crystal & space group & method & magnetic moment [μB/atom] & observed \\
\hline
Co & Fm-3m & PBEsol & 1.61 & saturation moment per atom = 1.739 μB (fcc) \\